With rev-vdW-DF2, we obtain for InScN2 (space group R3m) a directional harmonic mean hole mass ⟨1/m$_{h}$*⟩⁻¹ of 0.514 m0.